Ca3Cd4 [Immm] was studied in HSE06, where its atomic volume equals 29.0 Å^3/atom.
KGeF2Cl [P21/m] was studied in optB88-vdW, where its atomic volume equals 20.8 Å^3/atom.
cesium tetrabromogallate [Pnma] was studied in r²SCAN+D3(BJ)-ATM, where its atomic volume equals 37.8 Å^3/atom.
Within SevenNet-l3i5 (machine-learned potential), Cr12IrRh3 [Fm-3] is found to have an atomic volume of 12.5 Å^3/atom.
Pt3Ni2Al3 [P4mm] was studied in PET-OMat-S (machine-learned potential), where its atomic volume equals 14.0 Å^3/atom.
Within PBEsol, MgSc2Fe [P4/mmm] is found to have an atomic volume of 18.8 Å^3/atom.
Be2Sn2PAs3 [C2] was studied in MACE-MPA-0 (machine-learned potential), where its atomic volume equals 21.9 Å^3/atom.
cadmium germanium nitride [I-42d] was studied in PET-OMat-S (machine-learned potential), where its atomic volume equals 13.5 Å^3/atom.
TiNb2Ge2 [P4/mbm] was studied in PET-MAD-S 1.6 (machine-learned potential), where its atomic volume equals 16.4 Å^3/atom.
Within PET-MAD-S 1.6 (machine-learned potential), Rh2Pt5 [C2/m] is found to have an atomic volume of 14.9 Å^3/atom.
Ca2SnTe3 [Immm] was studied in PBEsol, where its atomic volume equals 31.4 Å^3/atom.
LiBaSr3B3N6 [R-3m] was studied in HSE06, where its atomic volume equals 15.3 Å^3/atom.
Within PBEsol, LaSnSbO6 [P312] is found to have an atomic volume of 14.2 Å^3/atom.
Within PBEsol, Cu4Zr2Te5S [Cm] is found to have an atomic volume of 23.3 Å^3/atom.
Within PET-OMat-S (machine-learned potential), WIr5Al4 [P4/mmm] is found to have an atomic volume of 14.0 Å^3/atom.
Within PBEsol, YHfSb [P4/nmm] is found to have an atomic volume of 24.2 Å^3/atom.
PbSiGe2 [Amm2] was studied in PBEsol, where its atomic volume equals 25.9 Å^3/atom.
Within r2SCAN, Hf2Se3 [P21/m] is found to have an atomic volume of 23.2 Å^3/atom.
Within r2SCAN, AlBAs2 [R3m] is found to have an atomic volume of 18.2 Å^3/atom.
KAg2VO4 [I-42m] was studied in PBEsol, where its atomic volume equals 14.8 Å^3/atom.
Within PBEsol, potassium tetrafluoropalladate(II) [C2/m] is found to have an atomic volume of 17.2 Å^3/atom.
Within PBEsol, MgIn2P2 [P63/mmc] is found to have an atomic volume of 22.4 Å^3/atom.
Within PBEsol, Ti4SnN2O [P-6m2] is found to have an atomic volume of 11.8 Å^3/atom.
HfTa3Si2 [Fmm2] was studied in r2SCAN, where its atomic volume equals 16.5 Å^3/atom.